We ran transition-state theory on optB88-vdW//r2SCAN+rVV10 on H2O adsorbed on a full inhibitor layer of aniline (bound by aniline → C6H6N* + ½ H2; 1.9 per nm²) on pristine Ru(0001) (1.57 nm² surface unit cell) (remark: r2SCAN+rVV10 missed its lab check on layers' densities and losses) and found that its Arrhenius E_des for intact molecular desorption at 250 °C is 0.74 eV, its log10(k_des/s⁻¹) for molecular desorption at 150 °C is 7.9, its log10(k_des/s⁻¹) for molecular desorption at 250 °C is 9.6, its log10(k_des/s⁻¹) for molecular desorption at 350 °C is 10.8 and its log10(k_des/s⁻¹) for molecular desorption at 450 °C is 11.6.

When HfCl4 adsorbed on a full inhibitor layer of aniline (bound by aniline → C6H6N* + H*; 1.4 per nm²) on dried a-SiO2 with strained, exposed Si sites and 1.4 free OH/nm² (1.45 nm² surface unit cell) is calculated with transition-state theory on rev-vdW-DF2//r2SCAN+rVV10 (remark: not checked against measurements; one patch of a glass that a learned potential made; the slab has a lower form; with estimated vibrations), the Arrhenius E_des for intact molecular desorption at 250 °C is 0.90 eV, the log10(k_des/s⁻¹) for molecular desorption at 150 °C is 7.3, the log10(k_des/s⁻¹) for molecular desorption at 250 °C is 9.3 and the log10(k_des/s⁻¹) for molecular desorption at 350 °C is 10.7.

We ran transition-state theory on rev-vdW-DF2//r2SCAN+rVV10 on trichloro(cyclopentadienyl)hafnium adsorbed on a full inhibitor layer of bis(dimethylamino)dimethylsilane (bound by SiMe2(NMe2)2 + H* → SiC4H12N* + C2H7N; 1.7 per nm²), less one molecule per cell, on a-HfO2 (6.7 OH/nm²) (1.19 nm² surface unit cell) (remark: not checked against measurements; one patch of a glass that a learned potential made; with estimated vibrations) and found that its Arrhenius E_des for intact molecular desorption at 250 °C is 0.90 eV, its log10(k_des/s⁻¹) for molecular desorption at 150 °C is 9.0, its log10(k_des/s⁻¹) for molecular desorption at 250 °C is 11.1 and its log10(k_des/s⁻¹) for molecular desorption at 350 °C is 12.5.

We ran transition-state theory on rev-vdW-DF2//r2SCAN+rVV10 on MoCl5 adsorbed on a full inhibitor layer of acetic acid (bound by AcOH → C2H3O2* + ½ H2; 6.7 per nm²), less one molecule per cell, on bare Cu(111) (1.48 nm² cell) (remark: not checked against measurements; it binds more strongly between the inhibitors; the adsorbed precursor is ionized, so this holds only at about one per cell; with estimated vibrations) and found that its Arrhenius E_des for intact molecular desorption at 400 °C is 0.98 eV, its log10(k_des/s⁻¹) for molecular desorption at 250 °C is 7.3, its log10(k_des/s⁻¹) for molecular desorption at 400 °C is 9.5 and its log10(k_des/s⁻¹) for molecular desorption at 550 °C is 10.8.

When WF6 adsorbed on a full inhibitor layer of bis(dimethylamino)dimethylsilane (bound by SiMe2(NMe2)2 + H* → SiC4H12N* + C2H7N; 1.8 per nm²), less one molecule per cell, on a-Al2O3 (7.2 OH/nm²) (1.11 nm² surface unit cell) is calculated with transition-state theory on optB88-vdW//r2SCAN+rVV10 (remark: not checked against measurements; one patch of a glass that a learned potential made; the slab has a lower form; with estimated vibrations), the Arrhenius E_des for intact molecular desorption at 400 °C is 0.86 eV, the log10(k_des/s⁻¹) for molecular desorption at 250 °C is 9.4, the log10(k_des/s⁻¹) for molecular desorption at 400 °C is 11.2 and the log10(k_des/s⁻¹) for molecular desorption at 550 °C is 12.4.

We ran transition-state theory on optB88-vdW//r2SCAN+rVV10 on tetrakis(dimethylamido)hafnium adsorbed on a full inhibitor layer of benzotriazole (bound by benzotriazole → C6H5N3*; 2.0 per nm²) on pristine W(110) (1.48 nm² surface unit cell) (remark: not checked against measurements; with estimated vibrations) and found that its Arrhenius E_des for intact molecular desorption at 250 °C is 1.14 eV, its log10(k_des/s⁻¹) for molecular desorption at 150 °C is 5.5, its log10(k_des/s⁻¹) for molecular desorption at 250 °C is 8.1 and its log10(k_des/s⁻¹) for molecular desorption at 350 °C is 9.9.

We ran transition-state theory on optB88-vdW//r2SCAN+rVV10 on bis(acetylacetonato)dioxomolybdenum adsorbed on a full inhibitor layer of butanethiol (bound by BuSH → C4H9S* + ½ H2; 5.9 per nm²), less one molecule per cell, on pristine Mo(110) (1.54 nm² surface unit cell) (remark: not checked against measurements; with estimated vibrations) and found that its Arrhenius E_des for intact molecular desorption at 250 °C is 0.88 eV, its log10(k_des/s⁻¹) for molecular desorption at 150 °C is 8.1, its log10(k_des/s⁻¹) for molecular desorption at 250 °C is 10.1 and its log10(k_des/s⁻¹) for molecular desorption at 350 °C is 11.4.

We ran transition-state theory on optB88-vdW//r2SCAN+rVV10 on MoOCl4 adsorbed on bare Ir(111) (1.02 nm² cell) (remark: not checked against measurements; a lower, reacted state exists; the adsorbed molecule has a nearly broken bond) and found that its Arrhenius E_des for intact molecular desorption at 250 °C is 2.61 eV, its log10(k_des/s⁻¹) for molecular desorption at 150 °C is -13.1, its log10(k_des/s⁻¹) for molecular desorption at 250 °C is -7.1, its log10(k_des/s⁻¹) for molecular desorption at 350 °C is -3.1 and its log10(k_des/s⁻¹) for molecular desorption at 450 °C is -0.2.

When bis(tert-butylimido)bis(dimethylamido)molybdenum adsorbed on amorphous Si3N4 surface with 4.3 NH2 nm⁻² and 4.3 NH nm⁻² (2.33 nm² surface unit cell) is calculated with transition-state theory on r2SCAN+rVV10 (remark: not checked against measurements; one patch of a glass that a learned potential made; the slab has a lower form), the Arrhenius E_des for intact molecular desorption at 250 °C is 1.01 eV, the lg(A/s⁻¹) for desorption of the undissociated molecule, T = 250 °C is 19.0, the log10(k_des/s⁻¹) for molecular desorption at 150 °C is 7.0, the log10(k_des/s⁻¹) for molecular desorption at 250 °C is 9.3, the log10(k_des/s⁻¹) for molecular desorption at 350 °C is 10.9 and the log10(k_des/s⁻¹) for molecular desorption at 450 °C is 11.9.

We ran transition-state theory on HSE06-D3(BJ)//r2SCAN+rVV10 on MoCl5 adsorbed on a full inhibitor layer of butanethiol (bound by BuSH + OH* → C4H9S* + H2O; 5.6 per nm²) on Cu2O(100) model of the Cu native oxide, with 5.6 bridging OH sites per nm² (1.43 nm² surface unit cell) (remark: not checked against measurements; its electronic state is in doubt; the adsorbed precursor is ionized, so this holds only at about one per cell; with estimated vibrations) and found that its Arrhenius E_des for intact molecular desorption at 400 °C is 0.54 eV, its log10(k_des/s⁻¹) for molecular desorption at 250 °C is 11.3, its log10(k_des/s⁻¹) for molecular desorption at 400 °C is 12.5 and its log10(k_des/s⁻¹) for molecular desorption at 550 °C is 13.2.

We ran transition-state theory on HSE06-D3(BJ)//r2SCAN+rVV10 on H2O adsorbed on a full inhibitor layer of 3-hexyne (bound by hexyne + H* → C6H11*; 2.7 per nm²) on a-TiO2 (4.1 OH/nm²) (1.46 nm² surface unit cell) (remark: r2SCAN+rVV10 missed its lab check on layers' densities and losses; one patch of a glass that a learned potential made) and found that its Arrhenius E_des for intact molecular desorption at 250 °C is 0.67 eV, its log10(k_des/s⁻¹) for molecular desorption at 150 °C is 8.2, its log10(k_des/s⁻¹) for molecular desorption at 250 °C is 9.8, its log10(k_des/s⁻¹) for molecular desorption at 350 °C is 10.8 and its log10(k_des/s⁻¹) for molecular desorption at 450 °C is 11.5.

When tetrakis(dimethylamido)hafnium adsorbed on a full inhibitor layer of bis(dimethylamino)dimethylsilane (bound by SiMe2(NMe2)2 + 2 H* → SiC4H13N* + C2H7N; 2.0 per nm²) on a-WO3 surface (4.1 OH nm⁻²) representing the native oxide of tungsten (1.46 nm² surface unit cell) is calculated with transition-state theory on r2SCAN+rVV10 (remark: not checked against measurements; one patch of a glass that a learned potential made; other bonds change too; with estimated vibrations), the Arrhenius E_des for intact molecular desorption at 250 °C is 0.63 eV, the lg(A/s⁻¹) for desorption of the undissociated molecule, T = 250 °C is 19.1, the log10(k_des/s⁻¹) for molecular desorption at 150 °C is 11.6 and the log10(k_des/s⁻¹) for molecular desorption at 250 °C is 13.0.

When tricarbonyl(trimethylenemethane)ruthenium adsorbed on a full inhibitor layer of bis(dimethylamino)dimethylsilane (bound by SiMe2(NMe2)2 → SiC4H12N* + C2H6N*; 1.3 per nm²), less one molecule per cell, on bare TiSi2(001) in the C54 phase (1.57 nm² surface unit cell) is calculated with transition-state theory on optB88-vdW//r2SCAN+rVV10 (remark: not checked against measurements; the slab has a lower form; with estimated vibrations), the Arrhenius E_des for intact molecular desorption at 250 °C is 1.95 eV, the log10(k_des/s⁻¹) for molecular desorption at 150 °C is -4.0, the log10(k_des/s⁻¹) for molecular desorption at 250 °C is 0.4 and the log10(k_des/s⁻¹) for molecular desorption at 350 °C is 3.4.

We ran transition-state theory on optB88-vdW//r2SCAN+rVV10 on pentanenitrile adsorbed on clean TiN(100) (1.16 nm² surface unit cell) (remark: not checked against measurements) and found that its Arrhenius E_des for intact molecular desorption at 250 °C is 0.96 eV, its log10(k_des/s⁻¹) for molecular desorption at 150 °C is 6.1, its log10(k_des/s⁻¹) for molecular desorption at 250 °C is 8.3, its log10(k_des/s⁻¹) for molecular desorption at 350 °C is 9.8 and its log10(k_des/s⁻¹) for molecular desorption at 450 °C is 10.8.